First-principles data

crystal, space group, system, method, remark, result
W(110)/amorphous HfO2/W(110) stack, -, O atom (bonded to 2 Hf at 2.15 to 2.26 Å and 3 W at 2.20 to 2.58 Å; 1.6 Å into the amorphous HfO2 from the electrode's outer plane) in a stack, r²SCAN ΔSCF, "atoms' shifts narrowly missed their lab check; one small model of the interface; the stack has a lower, rebuilt form; the shift's zero is unsure by a few tenths of an eV", core-level O 1s binding-energy shift (relative to the mean line 3 to 5.5 Å from the metal in the amorphous HfO2) 0.54 eV
Ru(0001) (clean surface), -, "reaction Ru(dmpd)2 → C14H21Ru* + H* (by C-H scission; Ru(dmpd)2 = bis(2,4-dimethylpentadienyl)ruthenium) at a full inhibitor layer of butanethiol (bound by BuSH → C4H9S* + ½ H2; 5.7 per nm²), 1.57 nm² supercell, gas pressure 10 Pa", transition-state theory on optB88-vdW//r²SCAN+rVV10, "not checked against measurements; a surface atom is drawn up, over an unknown barrier; from a constrained structure, not a true saddle; with estimated vibrations", Arrhenius activation energy of the reaction from the adsorbed state (250 °C) 5.81 eV; log10 of the rate constant of the reaction from the adsorbed state in s⁻¹ (250 °C) -43.6; log10 of the reaction probability per collision (250 °C) -56.7
gas-phase reaction Si(nPr)(OMe)3 + H2O → Si(OH)(OMe)3 + C3H8, -, -, r²SCAN-D4//PBE0-D3(BJ), not checked against measurements; the barrier from the reactants' complex may be much higher, "activation enthalpy at 298 K (one step, from separated reactants) 144.9 kJ/mol"
the gas-phase reaction Si(CH3)3(OCH3) + B(OH)(OSiH3)2 → Si(CH3)3(OB(OSiH3)2) + CH3OH, -, second reactant: a molecular model of boron's hydroxyl; surface modeled: silica, PBE0-D3(BJ)//ωB97X-D3(BJ), not checked against measurements, reaction enthalpy at 298 K -10.5 kJ/mol
Al-site Cl at the [1-10] symmetric tilt Σ3 (112) grain boundary in CsCl-type IrAl, -, area per solute atom of 0.88 nm², DFT-r2SCAN, not checked against measurements, Rice-Wang change in the work of separation per solute atom (negative if embrittling) (solute at its most stable site on either fracture surface) -4.22 eV; change in the work of separation per area (solute at its most stable site on either fracture surface) -0.77 J/m²; free-surface segregation energy from a substitutional site in bulk IrAl (negative if bound) (solute at its most stable site on either fracture surface) -5.56 eV
RhCl3* + AlCl2* → AlCl3* + RhCl2* step on the (110) surface of RhAl with mixed Al/Rh termination, -, -, optB88-vdW//rev-vdW-DF2, "the same calculation in rev-vdW-DF2 missed its lab check; the path may rise further; only an estimate, as no saddle converged", activation barrier from the separately adsorbed reactants 0.36 eV
interstitial Si near the interface of SiO2 on Si3N4, -, "6.6 Å into the amorphous Si3N4 from interface 2, bonded to 4 N at charge +4, bonded to 1 H + 2 N + 1 Si at charge -2, Fermi level at the VBM of amorphous Si3N4, against Si", HISS, one site in one model; probably a metastable form; the defect moves or rebonds away from this site; not checked against measurements, formation energy (charge +1) -1.96 eV
an adatom of S on free-standing monolayer MoS2 (2H) under 2% biaxial tension, -, -, DFT-HSE06, -, most stable charge with Fermi level in mid gap 0.00 e; only stable charge 0.00 e
single H substituting for one O in amorphous In–Zn oxide of composition In:Zn = 1:5, -, -, HSE06 (relaxed in HSE06), "a learned potential made the glass; not checked against measurements; leaves out levels buried in the valence band; some of its traps are shallow in r2SCAN, and may ionise in a larger cell", standard deviation over sites of the filled Kohn-Sham defect level (charge -1) 0.28 eV
amorphous HfO2 with 6.7 OH groups/nm², -, "N atom (bonded to 2 C and Sn; one of 2 alike) of intact adsorbed Sn(NMe2)4, adsorption density 0.84 nm⁻²", HSE06 ΔSCF on r²SCAN+rVV10 geometries, "not checked against measurements; one small patch, and a learned potential made the glass; at best metastable, as a reacted form is lower; a bond of the surface opens", core-level N 1s binding-energy shift (relative to N bonded to 2 C and Sn in gaseous Sn(NMe2)4) -0.84 eV
the reaction NH2* → NH* + H* on Si-terminated MnP-type RhSi(011) (axes b < a < c), -, -, r²SCAN+rVV10//rev-vdW-DF2, the same calculation in rev-vdW-DF2 missed its lab check, activation barrier from the adsorbed reactant 1.96 eV
β-Si3N4 (0001) slab with 6.0 surface NH2 and 6.0 surface NH per square nanometer, -, "etch step (*N)2(*NH)Si(NH2) + HF(g) → (*N)2(*NH)SiF + NH3(g) (HF replacing NH2, with a neighbouring group of the surface as the proton's relay), cell area 1.50 nm²", HSE06-D3(BJ)//r²SCAN+rVV10, not checked against measurements, "adsorption energy before reaction (negative if bound) -0.72 eV; reaction energy (from the separated reactants to the separated products) -0.87 eV; reaction energy (from the separated reactants to the adsorbed products, before desorption) -1.27 eV; desorption energy of the gaseous product 0.40 eV"
surface reaction CH2C(O)CHN(CH2)CH2O_ads → CH2N(CH2)CHC(CH2)O_ads + O_ads on single-crystal Cu(111), -, -, r²SCAN+rVV10//rev-vdW-DF2, the same calculation in rev-vdW-DF2 missed its lab check, activation barrier from the adsorbed reactant 0.67 eV
α-Co, -, Hf_Co, RPBE, this method missed its lab check, relaxation volume 9.4 Å³; slope of the formation energy with tensile biaxial strain in the (001) plane -148 meV/%; slope of the formation energy with tensile strain under uniaxial stress along [100] -42 meV/%
HfZrO4, Pc, "Ti on Hf's site, polar orthorhombic phase, Hf and Zr in alternate (001) planes, charge +1, spin 1/2, about C1 symmetry, nucleus: O with 1 Hf at 2.13 Å, 1 Ti at 2.14 Å, 1 O at 2.29 Å and 1 Zr at 2.29 Å, with the most spin", DFT-HSE06, "a lower, rearranged state exists", principal ¹⁷O hyperfine value (smallest in size) 34.3 MHz; principal ¹⁷O hyperfine value (middle in size) 36.6 MHz; principal ¹⁷O hyperfine value (largest in size) -248 MHz; core-polarization part of the isotropic ¹⁷O hyperfine coupling 82.1 MHz
isolated system of one neutral technetium atom and one neutral iodine atom, -, "lowest-energy electronic solution found, vs. two non-interacting atoms", scalar-relativistic MP2, not checked against measurements, interaction energy (0.8 Å apart) 643.6 eV; interaction energy (0.9 Å apart) 408.9 eV; interaction energy (1 Å apart) 267.4 eV; interaction energy (1.1 Å apart) 176.5 eV; interaction energy (1.2 Å apart) 116.1 eV; interaction energy (1.3 Å apart) 76.59 eV
interstitial N in a stack of orthorhombic Hf0.5Zr0.5O2 between TiN(111) electrodes, -, "1.4 Å from the outermost electrode layer at interface 1, areal density 6.3×10¹³ cm⁻²", LAK, one site in one model, number of Bader electrons that the electrode gains from the defect -1.04; Bader charge of the N atom -1.88 e
CoSi2, Fm-3m, "randomly placed Ge atoms on Si sites, 2.9 per 100 lattice sites, or 4% of the Si sites, atoms at rest, averaged over directions", PBEsol + Kubo-Greenwood, "not checked against measurements; the extrapolation to zero broadening is over 20% unsure; unreliable and perhaps mostly an artifact, as the method gives even the perfect crystal a sizable resistivity", residual resistivity 1.1 μΩ cm; residual resistivity per defect concentration 0.38 μΩ cm per % of sites
bare RuAl(110) surface, -, "Cl atom (in Cl4W; bonded to W, and to 2 Ru of the surface) of reacted WCl6 (split into Cl4W (on Al and Ru) and 2 × Cl (on Al and Ru)), adsorption density 1.00 nm⁻²", r²SCAN ΔSCF on r²SCAN+rVV10 geometries, not checked against measurements; other products may be lower, "core-level Cl 2p3/2 binding-energy shift (relative to Cl bonded to W in gaseous WCl6, after adding the adsorbate-free surface's work function) -2.37 eV; initial-state part of the Cl 2p3/2 shift (relative to Cl bonded to W in gaseous WCl6, after adding the adsorbate-free surface's work function) -0.13 eV; final-state (screening) part of the Cl 2p3/2 shift (relative to Cl bonded to W in gaseous WCl6, after adding the adsorbate-free surface's work function) -2.24 eV"
monoclinic InGaZnO4, "P2/m, monoclinic", "H_i-V_In pair, no cation disorder, lowest-energy defect geometry at each charge", DD-r²SCAN, the supercell may bias an open shell's anisotropy; not checked against measurements, "lowest principal value of the elastic dipole (positive if it expands the crystal) (charge -1, Fermi level at the valence band top) -2.3 eV; middle principal value of the elastic dipole (positive if it expands the crystal) (charge -1, Fermi level at the valence band top) 2.6 eV; highest principal value of the elastic dipole (positive if it expands the crystal) (charge -1, Fermi level at the valence band top) 3.1 eV"
H-terminated Ge(111), -, "reaction SiH2Cl2(g) + H* → SiHCl2* + H2(g) (exchange with a surface group; the two bonds swap partners) at a surface Ge atom, surface supercell of 1.25 nm²", r²SCAN+rVV10, not checked against measurements, "activation barrier (from the adsorbed state) 2.18 eV; transition-state energy (relative to the separated reactants) 1.97 eV; reverse barrier (from the adsorbed products) 2.39 eV; overall barrier (largest rise from any state to a later one, desorption included) 2.18 eV"
the gas-phase dissociation AlF(NH2)⁺ → Al(NH2)⁺ + F, -, -, ωB97M-V//ωB97X-D3(BJ), not checked against measurements, dissociation energy at 0 K 5.75 eV
cubic Si, "Fd-3m, cubic", "C substituting for Si at an undissociated screw dislocation, Burgers vector 1/2⟨110⟩, line along ⟨110⟩, core structure: glide set, reconstructed with a double period, one defect per 15.4 Å of line", HSE06 on r²SCAN geometries, not checked against measurements, "most stable charge state (at the core, Fermi level at mid-gap) 0.00 e; most stable charge state (in the bulk, Fermi level at mid-gap) 0.00 e"
gas-phase dissociation TiCl4(PMe3)⁺ → TiCl3(PMe3)⁺ + Cl, -, -, ωB97M-V//ωB97X-D3(BJ), not checked against measurements, dissociation energy at 0 K 1.84 eV